crystal, symmetry, case, method, remark, result
GeSi2, No. 8, "point defect Ga_Si (site 8 of 8), site fraction 1/16", SevenNet-0 (machine-learned potential), -, substitutional energy 0.10 eV
TiCoSi, No. 189, "(10-10) surface plane, 10.4 Å thick layer", DFT-PBE, -, surface energy σ 2.80 J m⁻²
Ga5AlAs6, No. 156, "neutral point defect Al_i, 36-atom host supercell", revPBE+D3, -, calculated largest E_g near the Fermi energy 0.804 eV; calculated HOMO-LUMO gap 0.000 eV
BaSrO2, No. 123, "(110) surface plane, 8.0 Å thick layer", revPBE, -, surface energy σ 0.43 J m⁻²
CrTaSe4, Pmn21, "sheet, 1 layer", DFT-PBE, -, DOS near E_F (about ±0.2 eV) 0.283 states/eV per atom; degree of spin polarisation around E_F 8.71 %; maximum local spin moment 3.079 μB
AgPd2AuSn2, No. 164, "(10-10) surface plane, 12.1 Å thick layer", DFT (LDA), "doubtful: the cells may differ in a second way, such as a distortion that only some of them made, so their differences needn't come from the stated change", work function φ 4.66 eV
InGa3Se4, No. 8, "2D slab, layer count 2", MS2, doubtful, electron affinity (EA) 4.08 eV
CsRbF2, No. 166, "(11-20) surface plane, 4.2 Å thick layer", DFT-PBE, -, ionization potential 5.39 eV